We ran DFT-r2SCAN on MnV₂O₅(110) (Cmcm) and found that its E_surf is 0.8 J m⁻².
We ran PBEsol, with HSE06's band energies on CuPt-ordered Ga₀.₅Al₀.₅As and found that its electron weighted mobility μ_w (mobility × DOS mass^(3/2)) is 150 cm² V⁻¹ s⁻¹, its weighted hole mobility μ(m*_DOS/m_e)^(3/2) is 130 cm² V⁻¹ s⁻¹, its basal-plane hole mobility (tetragonal, trigonal or hexagonal crystal) is 300 cm² V⁻¹ s⁻¹, its mobility of electrons along the unique axis c of a uniaxial crystal is 3500 cm² V⁻¹ s⁻¹ and its ambipolar mobility is 511 cm² V⁻¹ s⁻¹.
We ran DFT-r2SCAN on LaYIn₆(111) (P4/mmm) and found that its E_surf is 0.8 J m⁻².
We ran DFT (LDA) on SrCo₂Ge₂ (I4/mmm) and found that its modulus of rigidity is 63 GPa and its modulus of elasticity is 154 GPa.
When Hf2AlN MAX phase (P63/mmc) is calculated with r2SCAN+rVV10, the phonon mean free path at 50% cumulative lattice thermal conductivity at room temperature (BTE, r2SCAN) is 78.9 nm and the proportion of heat-carrying phonon scattering due to four-phonon interactions in an r2SCAN BTE calculation at room temperature is 6.8 %.
We ran DFT-r2SCAN on Zn₄V₂O₉ (P2₁) and found that its bulk modulus B is 111 GPa.
We ran r2SCAN+U on Li2FeScSi4O12 (C2) and found that its net magnetic moment μ is 0.0 Bohr magnetons per atom.
We ran DFT-r2SCAN on DyFe₂Co₂B (Cmm2) and found that its bulk modulus B is 157 GPa.